DFT results

Mg2ScUN4 (space group P2/m) by r2SCAN → net magnetization 0.0 Bohr magnetons per atom